Computed values

When the Hf2Sc3Si4(110) surface [P4_12_12] (outermost layer half a plane of Sc, subsurface 2 Si) is calculated with DFT (r2SCAN), the E_surf is 1.7 J/m^2. When 2H-chromium diselenide is calculated with r2SCAN+rVV10, the ΔHf is -0.5 eV/atom.